Relaxed structures from a DFT study of interstitial H near the interface of GeO2 on Ge(001)

They can include metastable forms and reference structures, such as a clean host or a free molecule. Learned potentials proposed many of the starting structures, and made any amorphous part.

A periodic cell (Ge124H7O63, net moment 1 μB), relaxed in HSE06:
194
Lattice="11.3532 0 0 0 11.3532 0 0.4811 -0.3806 28.5721" pbc="T T T"
O 4.98 4.855 0.124
H 4.265 9.384 0.065
O 5.849 0.461 0.422
O 3.123 2.831 0.843
O 8.561 8.268 0.79
H 11.121 5.441 1.012
Ge 7.167 1.331 1.246
Ge 2.01 7.452 1.3
Ge 9.747 9.49 1.339
Ge 1.945 1.651 1.465
Ge 4.246 4.037 1.511
Ge 10.145 4.381 1.527
Ge 3.822 9.206 1.502
Ge 7.407 7.142 1.591
Ge 0.13 2.753 2.747
Ge 0.155 8.386 2.674
Ge 8.555 11.196 2.651
Ge 5.865 2.747 2.794
Ge 2.906 5.637 2.751
Ge 5.697 8.359 2.842
Ge 2.997 11.184 2.753
Ge 8.669 5.609 2.993
Ge 10.022 1.266 4.089
Ge 4.445 1.253 4.178
Ge 1.5 4.196 4.192
Ge 1.469 9.866 4.173
Ge 7.141 9.858 4.172
Ge 7.206 4.149 4.284
Ge 4.358 6.913 4.272
Ge 10.152 7.035 4.265
Ge 2.964 2.722 5.541
Ge 8.653 2.686 5.596
Ge 2.914 8.411 5.59
Ge 8.621 8.451 5.577
Ge 11.404 11.249 5.6
Ge 5.763 5.528 5.7
Ge 0.136 5.571 5.686
Ge 5.804 11.243 5.672
Ge 1.51 1.323 6.98
Ge 10.037 4.127 7.04
Ge 7.214 7.012 7.019
Ge 4.346 9.809 7.032
Ge 7.232 1.305 7.064
Ge 4.335 4.098 7.069
Ge 1.547 6.991 7.076
Ge 10.006 9.839 7.057
Ge 2.917 -0.108 8.412
Ge 8.605 5.565 8.43
Ge 8.611 -0.112 8.509
Ge 5.781 2.702 8.466
Ge 11.465 2.718 8.453
Ge 2.941 5.548 8.494
Ge 5.778 8.403 8.461
Ge 11.436 8.394 8.454
Ge 1.524 9.812 9.846
Ge 4.334 1.285 9.858
Ge 10.046 1.314 9.901
Ge 1.504 4.124 9.91
Ge 7.176 4.169 9.859
Ge 4.382 6.966 9.898
Ge 10.015 6.965 9.876
Ge 7.175 9.822 9.922
Ge 5.714 -0.113 11.319
Ge 11.47 -0.149 11.276
Ge 2.949 2.697 11.309
Ge 8.606 2.777 11.268
Ge 5.764 5.533 11.337
Ge 11.425 5.551 11.313
Ge 2.951 8.407 11.283
Ge 8.586 8.358 11.313
Ge 7.109 1.417 12.65
Ge 1.554 1.224 12.707
Ge 1.536 6.976 12.685
Ge 10.05 9.786 12.679
Ge 4.316 4.131 12.774
Ge 9.98 4.169 12.758
Ge 7.164 6.952 12.767
Ge 4.329 9.798 12.782
Ge 8.546 -0.068 13.899
Ge 11.458 2.662 14.021
Ge 11.498 8.363 14.127
Ge 5.749 2.771 14.242
Ge 8.533 5.547 14.248
Ge 2.912 5.583 14.183
Ge 5.691 8.308 14.209
Ge 2.908 -0.177 14.255
Ge 10.007 1.22 15.336
Ge 7.242 9.836 15.342
Ge 1.446 4.067 15.475
Ge 4.392 1.211 15.638
Ge 10.071 6.984 15.565
Ge 1.525 9.687 15.718
Ge 6.959 4.336 15.787
Ge 4.42 6.766 15.771
Ge 9.115 8.982 16.641
Ge 8.771 2.871 16.651
Ge 10.898 10.788 16.738
Ge 3.103 2.919 16.868
Ge 11.189 5.244 16.878
Ge 5.911 11.101 16.903
O 4.289 4.243 17.12
O 9.803 4.186 17.262
Ge 2.931 8.219 17.288
H 6.754 0.616 17.839
H 4.322 4.471 18.067
H 0.399 5.552 18.25
Ge 7.53 5.755 18.159
O 11.033 0.261 18.325
O 8.467 2.096 18.256
O 8.337 8.788 18.257
Ge 4.556 9.727 18.404
O 2.487 2.583 18.506
O 1.986 7.292 18.559
O 3.868 -0.195 19.219
O 6.049 6.262 19.266
O 10.556 7.534 19.483
O 7.43 4.299 19.553
O 1.155 9.632 19.579
Ge 8.688 2.971 19.723
O 4.289 4.291 19.838
Ge 0.901 7.925 19.784
Ge 9.172 8.592 19.771
O 5.383 8.926 19.782
Ge 11.292 10.847 19.856
O 10.265 3.64 19.967
Ge 2.956 3.134 20.084
O 9.811 10.081 20.423
Ge 5.867 4.729 20.519
Ge 6.224 7.643 20.57
Ge 4.176 0.296 20.847
O 1.634 3.989 20.821
O 7.952 7.887 20.79
O 0.608 0.631 20.967
O 5.876 0.61 21.149
O 3.362 1.808 21.123
O 8.276 1.998 21.092
Ge 11.329 3.827 21.341
O 1.225 7.535 21.453
O 5.959 6.151 21.636
O 6.011 3.508 21.769
Ge 6.726 1.938 21.9
O 3.646 10.351 21.876
O 10.926 5.333 22.073
O 5.702 8.343 22.371
O 10.978 2.624 22.536
Ge 11.64 1.017 22.641
Ge 0.39 6.703 22.757
Ge 4.531 9.513 23.112
O 10.539 -0.159 23.247
Ge 6.083 6.847 23.488
O 10.367 7.498 23.518
O 1.7 1.065 23.648
O 6.965 1.652 23.589
O 7.717 6.176 23.651
O 3.624 3.084 23.819
O 4.541 6.035 23.9
O 1.652 6.335 23.907
O 3.318 8.622 23.969
H 3.923 3.952 24.113
O 5.234 10.753 24.084
O 8.095 10.524 24.344
Ge 6.709 0.202 24.511
Ge 9.203 6.624 24.53
Ge 3.17 6.971 24.522
Ge 2.287 2.37 24.656
Ge 9.703 -0.25 24.787
O 6.046 8.036 24.832
O 1.016 3.533 24.893
O 10.105 5.229 25.069
H 9.695 1.078 25.521
O 10.35 9.783 25.701
O 8.655 7.555 25.905
Ge 11.278 4.32 25.985
O 2.853 1.646 26.132
O 6.53 0.683 26.177
O 3.086 6.817 26.256
Ge 6.981 7.907 26.288
O 1.608 10.356 26.378
O 10.399 3.048 26.811
O 0.509 7.814 26.946
Ge 11.529 9.515 26.928
Ge 2.669 0.198 27.061
O 6.31 6.545 27.136
O 0.894 5.161 27.177
O 6.776 9.378 27.195
O 4.215 10.773 27.281
Ge 1.76 6.681 27.428
Ge 5.951 10.915 27.38
O 8.083 4.35 27.637
Ge 9.334 3.248 28.203
Ge 6.9 5.436 28.36
O 1.833 0.574 28.538
O 8.604 1.673 28.516
O 10.879 9.95 28.491

A periodic cell (Ge124H7O63, net moment 1 μB), relaxed in HSE06:
194
Lattice="11.3532 0 0 0 11.3532 0 0.4811 -0.3806 28.5721" pbc="T T T"
O 4.991 4.863 0.128
H 4.339 9.3 0.07
O 5.917 0.376 0.485
O 3.154 2.83 0.846
O 8.581 8.276 0.794
H 11.152 5.421 0.993
Ge 7.215 1.311 1.263
Ge 2.052 7.422 1.291
Ge 9.777 9.491 1.324
Ge 1.958 1.664 1.461
Ge 4.281 4.031 1.514
Ge 10.177 4.366 1.516
Ge 3.858 9.182 1.5
Ge 7.427 7.142 1.573
Ge 0.2 8.384 2.647
Ge 3.034 11.183 2.719
Ge 8.616 11.197 2.664
Ge 5.911 2.743 2.784
Ge 0.171 2.768 2.767
Ge 2.956 5.633 2.764
Ge 5.738 8.359 2.849
Ge 8.706 5.613 2.97
Ge 10.076 1.27 4.099
Ge 4.485 1.252 4.157
Ge 1.551 4.207 4.205
Ge 10.194 7.041 4.241
Ge 1.516 9.867 4.15
Ge 7.19 9.861 4.172
Ge 7.257 4.148 4.266
Ge 4.41 6.912 4.281
Ge 3.025 2.729 5.537
Ge 8.705 2.699 5.592
Ge 2.965 8.424 5.58
Ge 8.681 8.459 5.568
Ge 0.115 11.252 5.594
Ge 5.828 5.524 5.691
Ge 0.186 5.595 5.68
Ge 5.853 11.257 5.66
Ge 1.575 1.331 6.969
Ge 10.097 4.142 7.03
Ge 7.282 7.009 7
Ge 4.4 9.823 7.02
Ge 7.287 1.318 7.057
Ge 4.407 4.103 7.068
Ge 1.602 7.013 7.073
Ge 10.069 9.846 7.051
Ge 2.98 -0.087 8.407
Ge 0.182 2.736 8.431
Ge 8.683 5.587 8.426
Ge 5.843 8.402 8.423
Ge 8.679 -0.093 8.493
Ge 5.855 2.715 8.478
Ge 3.017 5.572 8.475
Ge 0.151 8.421 8.463
Ge 4.394 1.301 9.864
Ge 10.131 1.33 9.882
Ge 1.585 4.147 9.878
Ge 7.27 4.188 9.857
Ge 4.45 6.998 9.887
Ge 10.093 6.984 9.885
Ge 1.594 9.847 9.855
Ge 7.24 9.815 9.872
Ge 0.197 -0.105 11.292
Ge 3.006 2.736 11.304
Ge 8.723 2.802 11.258
Ge 0.19 5.58 11.298
Ge 5.847 5.565 11.309
Ge 3.03 8.449 11.285
Ge 8.661 8.405 11.297
Ge 5.772 11.202 11.27
Ge 7.21 1.36 12.524
Ge 1.63 1.278 12.74
Ge 4.405 4.17 12.741
Ge 10.151 4.171 12.748
Ge 1.636 7.015 12.694
Ge 7.238 6.992 12.735
Ge 10.13 9.816 12.683
Ge 4.388 9.835 12.817
Ge 8.629 -0.024 13.884
Ge 0.252 2.716 14.137
Ge 5.814 2.666 14.056
Ge 8.705 5.619 14.128
Ge 11.587 8.406 14.13
Ge 3.024 5.631 14.188
Ge 5.799 8.369 14.21
Ge 2.989 -0.087 14.304
Ge 7.313 9.901 15.339
Ge 10.048 1.272 15.369
Ge 7.23 4.119 15.368
Ge 1.655 4.165 15.586
Ge 10.174 7 15.56
Ge 4.514 1.314 15.676
Ge 1.523 9.816 15.734
Ge 4.316 7.065 15.781
Ge 9.146 8.961 16.606
Ge 8.853 2.92 16.706
Ge 10.863 10.81 16.747
Ge 5.986 -0.206 16.921
Ge 11.297 5.293 16.92
Ge 3.447 3.149 16.989
O 9.959 4.181 17.199
Ge 2.874 8.446 17.326
H 7.058 5.68 17.359
O 4.791 4.207 17.488
Ge 5.54 5.823 17.529
H 6.87 0.622 17.853
O 8.305 8.688 18.159
O 10.881 0.256 18.345
O 8.317 2.276 18.269
H 0.423 5.591 18.323
Ge 4.596 9.834 18.446
O 2.658 2.671 18.498
O 1.937 7.422 18.516
O 3.833 -0.118 19.226
O 5.384 6.503 19.183
O 10.513 7.502 19.459
O 1.019 9.681 19.639
O 6.995 4.219 19.743
Ge 9.06 8.477 19.71
Ge 8.357 3.095 19.797
Ge 0.834 7.959 19.782
O 5.479 9.127 19.815
Ge 11.081 10.83 19.882
O 9.907 3.828 20.05
Ge 2.802 3.119 20.172
O 4.054 4.323 20.361
Ge 6.069 7.594 20.436
O 9.624 9.991 20.391
O 7.818 7.718 20.645
O 1.332 3.893 20.664
Ge 4.027 0.294 20.898
Ge 5.693 4.504 20.882
O 11.668 0.656 20.986
O 8.116 1.929 21.067
O 3.068 1.715 21.159
O 5.7 0.633 21.267
Ge 11.083 3.849 21.332
O 1.197 7.512 21.429
O 5.949 6.107 21.599
O 3.525 10.294 21.87
Ge 6.681 1.836 22.049
O 10.843 5.358 22.124
O 5.953 3.406 22.207
O 5.6 8.29 22.307
O 10.764 2.666 22.561
Ge 11.368 1.04 22.659
Ge 11.719 6.704 22.753
Ge 4.453 9.457 23.077
O 10.23 -0.108 23.251
Ge 6.062 6.833 23.425
O 10.365 7.523 23.535
O 7.708 6.19 23.623
O 1.422 1 23.684
O 7.128 1.407 23.658
O 3.483 2.93 23.717
O 4.533 5.996 23.863
O 1.629 6.295 23.887
O 3.265 8.571 23.973
H 3.89 3.728 24.071
O 5.165 10.695 24.056
Ge 9.187 6.636 24.515
Ge 3.157 6.909 24.497
Ge 6.664 0.022 24.587
Ge 2.157 2.279 24.62
O 8.016 10.283 24.574
O 6.011 8.014 24.786
O 0.983 3.531 24.875
Ge 9.613 10.985 24.87
O 10.075 5.248 25.099
O 10.497 9.688 25.6
H 9.577 0.902 25.697
O 8.628 7.563 25.893
Ge 11.253 4.312 25.974
O 2.801 1.562 26.07
O 6.433 0.609 26.212
O 3.078 6.758 26.236
Ge 6.943 7.884 26.243
O 1.683 10.24 26.474
O 10.387 3.026 26.795
Ge 11.553 9.45 26.935
O 0.497 7.748 27.044
Ge 2.639 0.188 27.103
O 6.306 6.497 27.085
O 0.897 5.107 27.179
O 6.679 9.308 27.214
Ge 1.78 6.615 27.429
O 4.179 10.823 27.483
Ge 5.918 10.868 27.46
O 8.096 4.332 27.658
Ge 9.348 3.224 28.201
Ge 6.911 5.437 28.339
O 10.829 9.954 28.445
O 1.767 0.662 28.535
O 8.614 1.65 28.507

A periodic cell (Ge124H7O63, charge -1), relaxed in HSE06:
194
Lattice="11.3532 0 0 0 11.3532 0 0.4811 -0.3806 28.5721" pbc="T T T"
O 1.326 0.872 0.03
O 5.011 4.831 0.098
H 4.315 9.344 0.07
O 5.877 0.45 0.447
O 3.137 2.807 0.829
O 8.571 8.241 0.815
H 11.156 5.431 1.021
Ge 7.204 1.32 1.239
Ge 2.036 7.446 1.285
Ge 9.754 9.472 1.327
Ge 1.968 1.628 1.473
Ge 4.267 4.017 1.478
Ge 10.178 4.367 1.521
Ge 3.852 9.187 1.501
Ge 7.416 7.102 1.58
Ge 8.585 11.185 2.646
Ge 0.164 2.745 2.748
Ge 2.936 5.626 2.726
Ge 0.186 8.384 2.652
Ge 5.896 2.74 2.771
Ge 5.725 8.336 2.838
Ge 3.041 11.171 2.75
Ge 8.699 5.592 2.983
Ge 10.054 1.254 4.08
Ge 4.489 1.245 4.163
Ge 1.542 4.19 4.18
Ge 10.186 7.029 4.241
Ge 7.173 9.841 4.159
Ge 1.501 9.856 4.157
Ge 7.238 4.132 4.266
Ge 4.385 6.891 4.26
Ge 3.009 2.714 5.524
Ge 8.684 2.675 5.582
Ge 2.945 8.398 5.572
Ge 8.662 8.441 5.558
Ge 11.442 11.239 5.584
Ge 5.8 5.51 5.678
Ge 0.174 5.569 5.665
Ge 5.843 11.233 5.657
Ge 1.551 1.316 6.953
Ge 10.077 4.121 7.014
Ge 7.253 6.993 6.984
Ge 4.38 9.801 7.009
Ge 10.047 9.829 7.039
Ge 7.271 1.294 7.052
Ge 4.383 4.085 7.056
Ge 1.582 6.986 7.063
Ge 2.951 -0.112 8.388
Ge 0.155 2.711 8.42
Ge 8.648 5.561 8.403
Ge 5.82 8.382 8.417
Ge 11.477 8.394 8.444
Ge 5.826 2.691 8.46
Ge 2.989 5.543 8.467
Ge 8.657 11.234 8.487
Ge 4.364 1.277 9.843
Ge 7.239 4.158 9.839
Ge 1.565 9.819 9.835
Ge 10.103 1.304 9.873
Ge 1.554 4.116 9.869
Ge 4.424 6.968 9.869
Ge 10.051 6.96 9.855
Ge 7.218 9.793 9.868
Ge 8.679 2.765 11.244
Ge 11.518 -0.139 11.275
Ge 2.975 2.699 11.294
Ge 5.817 5.534 11.291
Ge 11.482 5.544 11.261
Ge 2.996 8.413 11.258
Ge 8.64 8.377 11.292
Ge 5.745 11.185 11.251
Ge 7.169 1.332 12.532
Ge 1.563 6.983 12.636
Ge 1.589 1.239 12.726
Ge 4.372 4.14 12.724
Ge 10.097 4.144 12.725
Ge 7.207 6.961 12.718
Ge 10.103 9.794 12.687
Ge 4.362 9.804 12.772
Ge 8.585 -0.062 13.894
Ge 5.787 2.645 14.059
Ge 11.537 2.674 14.102
Ge 2.938 5.602 14.11
Ge 8.669 5.586 14.118
Ge 11.568 8.371 14.121
Ge 5.758 8.343 14.17
Ge 2.951 -0.155 14.264
Ge 7.28 9.848 15.35
Ge 10.011 1.232 15.378
Ge 7.205 4.096 15.39
Ge 1.593 4.114 15.521
Ge 10.143 6.975 15.546
Ge 4.459 1.242 15.628
Ge 4.276 6.984 15.667
Ge 1.564 9.721 15.743
Ge 9.138 8.936 16.624
Ge 8.834 2.883 16.743
Ge 10.901 10.763 16.706
Ge 5.701 5.368 16.777
Ge 5.954 -0.223 16.906
Ge 3.324 3.027 16.924
Ge 11.283 5.268 16.885
O 9.947 4.163 17.172
O 4.593 4.138 17.43
Ge 2.958 8.36 17.386
H 6.855 0.666 17.767
H 6.497 6.028 17.882
O 8.341 8.682 18.194
O 10.993 0.259 18.273
O 8.312 2.311 18.33
H 0.436 5.601 18.269
O 2.575 2.599 18.462
Ge 4.653 9.832 18.524
O 1.948 7.391 18.552
O 3.837 -0.115 19.249
O 10.542 7.551 19.502
O 1.097 9.687 19.641
O 6.945 4.35 19.652
O 5.351 6.505 19.745
Ge 8.273 3.24 19.816
Ge 0.869 7.972 19.823
Ge 9.102 8.555 19.756
O 5.631 9.212 19.835
Ge 11.183 10.872 19.832
Ge 2.775 3.196 20.095
O 9.836 3.967 20.076
O 3.904 4.482 20.26
O 9.701 10.096 20.339
O 1.257 3.895 20.58
Ge 5.588 4.907 20.68
Ge 6.141 7.731 20.701
O 7.907 7.921 20.812
Ge 4.022 0.375 20.907
O 0.418 0.713 20.92
O 3.098 1.833 21.15
O 8.018 2.143 21.14
O 5.68 0.721 21.31
Ge 11.046 3.9 21.318
O 1.21 7.553 21.482
O 6.307 6.131 21.888
O 3.524 10.377 21.898
Ge 6.509 2.095 22.014
O 5.649 3.585 21.964
O 10.894 5.37 22.206
O 5.586 8.346 22.386
O 10.769 2.673 22.52
Ge 11.463 1.085 22.594
Ge 0.415 6.724 22.817
Ge 4.46 9.539 23.102
O 10.382 -0.111 23.204
H 3.911 3.32 23.348
O 1.536 1.066 23.592
Ge 6.178 6.765 23.567
O 6.918 1.688 23.659
O 10.442 7.531 23.658
O 1.707 6.323 23.923
O 4.591 6.056 23.984
O 7.801 6.102 23.968
O 3.298 8.643 24.026
O 5.177 10.752 24.11
O 3.806 2.811 24.159
O 8.033 10.525 24.437
Ge 6.644 0.222 24.527
Ge 3.215 6.977 24.546
Ge 2.248 2.259 24.651
Ge 9.301 6.648 24.688
Ge 9.655 -0.243 24.791
O 1.068 3.527 24.849
O 6.165 8.069 24.811
O 10.214 5.276 25.251
H 9.686 1.057 25.571
O 10.436 9.797 25.617
Ge 11.394 4.281 26.022
O 8.755 7.628 26.049
O 6.477 0.684 26.208
O 2.623 1.517 26.171
O 3.093 6.897 26.293
Ge 7.046 7.923 26.296
O 1.681 10.12 26.512
O 10.497 3.007 26.842
Ge 11.49 9.417 26.917
O 11.765 7.701 27.021
Ge 2.626 0.085 27.117
O 6.357 6.54 27.12
O 1.052 5.071 27.22
O 6.759 9.358 27.248
Ge 1.778 6.664 27.433
O 4.212 10.774 27.377
Ge 5.949 10.902 27.405
O 8.127 4.318 27.633
Ge 9.386 3.224 28.189
Ge 6.932 5.412 28.323
O 10.793 9.92 28.442
O 8.656 1.651 28.516

A periodic cell (Ge124H7O63, charge -1), relaxed in HSE06:
194
Lattice="11.3532 0 0 0 11.3532 0 0.4811 -0.3806 28.5721" pbc="T T T"
O 5.007 4.85 0.138
H 4.34 9.311 0.058
O 5.849 0.486 0.524
O 3.166 2.821 0.848
O 8.595 8.245 0.802
H 11.17 5.42 1.007
Ge 7.215 1.332 1.287
Ge 2.042 7.419 1.265
Ge 9.783 9.473 1.328
Ge 1.975 1.645 1.453
Ge 4.285 4.023 1.523
Ge 10.194 4.358 1.516
Ge 3.863 9.167 1.487
Ge 7.456 7.119 1.627
Ge 2.944 5.629 2.75
Ge 0.206 8.374 2.652
Ge 3.047 11.167 2.716
Ge 8.608 11.182 2.657
Ge 0.179 2.744 2.754
Ge 5.917 2.755 2.812
Ge 5.739 8.347 2.849
Ge 8.736 5.589 3.002
Ge 10.073 1.256 4.09
Ge 1.523 9.859 4.149
Ge 4.489 1.241 4.159
Ge 1.55 4.189 4.195
Ge 7.188 9.847 4.174
Ge 7.262 4.148 4.295
Ge 4.4 6.901 4.273
Ge 10.215 7.03 4.257
Ge 3.02 2.712 5.531
Ge 8.708 2.68 5.598
Ge 2.963 8.41 5.58
Ge 8.679 8.44 5.567
Ge 0.112 11.239 5.587
Ge 5.816 5.525 5.699
Ge 0.194 5.571 5.685
Ge 5.852 11.242 5.662
Ge 1.568 1.317 6.968
Ge 10.096 4.126 7.035
Ge 7.274 7.002 7.009
Ge 4.399 9.807 7.022
Ge 10.067 9.832 7.041
Ge 7.285 1.3 7.058
Ge 4.395 4.087 7.06
Ge 1.605 6.992 7.072
Ge 2.974 -0.106 8.403
Ge 0.174 2.717 8.437
Ge 8.663 5.561 8.428
Ge 5.844 8.4 8.437
Ge 11.494 8.396 8.446
Ge 5.845 2.702 8.464
Ge 3.008 5.547 8.477
Ge 8.674 11.236 8.489
Ge 4.393 1.288 9.85
Ge 1.583 9.816 9.837
Ge 10.113 1.308 9.879
Ge 1.568 4.129 9.887
Ge 7.251 4.155 9.864
Ge 4.454 6.967 9.873
Ge 10.067 6.974 9.866
Ge 7.238 9.815 9.895
Ge 5.776 -0.13 11.284
Ge 11.53 -0.14 11.266
Ge 3.008 2.71 11.295
Ge 8.681 2.748 11.269
Ge 5.844 5.548 11.317
Ge 11.484 5.554 11.278
Ge 3.026 8.41 11.25
Ge 8.652 8.382 11.309
Ge 7.189 1.347 12.629
Ge 1.593 6.989 12.631
Ge 1.619 1.235 12.692
Ge 4.404 4.143 12.741
Ge 10.076 4.153 12.73
Ge 10.114 9.803 12.688
Ge 7.239 6.963 12.759
Ge 4.396 9.805 12.757
Ge 8.64 -0.063 13.963
Ge 11.544 2.666 14.031
Ge 2.953 5.592 14.107
Ge 0.271 8.423 14.085
Ge 2.967 -0.171 14.224
Ge 5.819 2.718 14.157
Ge 8.679 5.584 14.19
Ge 5.796 8.378 14.185
Ge 10.113 1.238 15.393
Ge 7.317 9.857 15.428
Ge 1.569 4.082 15.459
Ge 10.244 7.006 15.485
Ge 4.442 1.237 15.59
Ge 7.201 4.176 15.594
Ge 4.263 7.038 15.627
Ge 1.48 9.843 15.72
Ge 8.923 2.881 16.738
Ge 11.319 5.269 16.84
Ge 8.832 8.511 16.779
Ge 10.742 10.68 16.768
Ge 5.945 -0.182 16.891
Ge 3.248 2.972 16.863
Ge 5.588 5.493 16.948
O 7.537 7.068 17.019
O 9.906 4.267 17.217
Ge 2.892 8.419 17.224
O 4.52 4.099 17.281
H 8.031 6.363 17.454
H 6.8 0.694 17.808
H 0.57 5.582 18.191
O 11.113 0.29 18.265
O 8.505 2.138 18.301
O 2.515 2.546 18.419
Ge 4.611 9.759 18.355
O 2.087 7.409 18.51
O 5.642 6.083 18.642
Ge 9.246 8.479 19.182
O 3.927 -0.236 19.26
O 10.686 7.439 19.349
O 7.023 4.054 19.599
O 5.497 8.798 19.567
Ge 0.956 7.95 19.747
O 1.131 9.676 19.663
Ge 8.413 3.005 19.803
Ge 6.286 7.264 19.77
Ge 11.167 10.821 19.782
O 7.982 7.576 20.018
Ge 2.778 3.07 20.057
O 9.916 3.828 20.073
O 9.671 9.944 20.093
O 4.058 4.243 20.165
O 1.358 3.892 20.63
Ge 5.694 4.531 20.656
Ge 4.043 0.28 20.904
O 11.651 0.631 20.96
O 3.045 1.686 21.078
O 8.13 1.926 21.142
O 5.914 6.21 21.175
O 5.696 0.684 21.305
Ge 11.12 3.852 21.321
O 1.266 7.499 21.411
O 3.538 10.323 21.924
Ge 6.64 1.942 22.052
O 5.945 3.534 22.084
O 10.891 5.349 22.145
O 5.675 8.46 22.496
Ge 11.376 1.021 22.624
O 10.814 2.663 22.551
Ge 0.42 6.712 22.726
O 10.228 -0.112 23.232
Ge 4.452 9.534 23.172
O 7.71 6.388 23.576
Ge 6.1 7.113 23.566
O 10.439 7.539 23.552
O 1.411 0.986 23.683
O 7.001 1.571 23.705
O 3.469 2.914 23.675
O 4.628 6.133 23.833
O 1.689 6.301 23.862
H 3.9 3.699 24.026
O 3.254 8.645 24.075
O 5.085 10.816 24.171
Ge 9.217 6.695 24.506
Ge 3.191 6.954 24.488
O 7.968 10.408 24.544
Ge 6.61 0.147 24.61
Ge 2.148 2.277 24.599
Ge 9.581 -0.289 24.847
O 0.989 3.545 24.875
O 6.016 8.121 25.026
O 10.023 5.243 25.075
H 9.578 1.007 25.633
O 10.416 9.771 25.645
Ge 11.229 4.325 25.945
O 8.685 7.582 25.927
O 2.808 1.585 26.058
O 3.097 6.701 26.221
O 6.467 0.678 26.27
Ge 7.04 7.953 26.401
O 1.665 10.284 26.43
O 10.379 3.032 26.778
O 0.523 7.781 26.936
Ge 11.547 9.481 26.907
Ge 2.666 0.191 27.071
O 0.842 5.141 27.163
O 6.377 6.574 27.23
Ge 1.769 6.629 27.385
O 6.835 9.4 27.359
O 4.204 10.796 27.425
Ge 5.946 10.914 27.491
O 8.102 4.325 27.671
Ge 9.364 3.222 28.201
Ge 6.943 5.419 28.41
O 1.806 0.643 28.518
O 8.639 1.647 28.532
O 10.873 9.925 28.46
